Compound	Space group	Case	Method	Remark	Isotropic component of the germanium-73 hyperfine tensor [MHz]	⁷³Ge dipolar hyperfine constant T (A∥ = a$_{iso}$ + 2T) [MHz]
diamond-cubic Ge	Fd$\bar{3}$m, cubic	P–vacancy pair ($\mathrm{Vac_{Ge}}$–$\mathrm{P_{Ge}}$), at the measured lattice, charge 0, spin 1/2, about Cs symmetry, nucleus: Ge with 3 Ge at 2.47 to 2.56 Å, 3.51 Å from the atom with the most spin, mean of 2 alike	PBEsol on HSE06 geometries	probably depends on the cell's size; sensitive to the k-mesh; the isotropic part lacks core polarization	-24.1	-1.47